Simulation summary

Task: estimate the HSE06 result for a (11-20)-oriented surface of Pt2PdGe4 [R-3m] (9.9-Å-thick slab).
Answer: average DOS within approximately ±0.2 eV of the Fermi level 0.318 states/eV per atom

Q: What does r²SCAN+D3(BJ)-ATM+SOC give for a (11-20)-oriented surface of YAuSi [P63mc] (10.6-Å-thick slab)?
A: The average DOS within approximately ±0.2 eV of the Fermi level is 0.296 states/eV per atom.

Q: What does PBEsol give for a (110)-oriented surface of TiRu2Pt2Al3 [P4mm] (8.7-Å-thick slab)?
A: The average DOS within approximately ±0.2 eV of the Fermi level is 0.544 states/eV per atom.

Task: estimate the PBEsol result for IrCo3 [P-6m2].
Answer: average DOS within approximately ±0.2 eV of the Fermi level 1.212 states/eV per atom, spin polarisation near the Fermi level -28.10 % and maximum atom-resolved spin moment 1.739 μB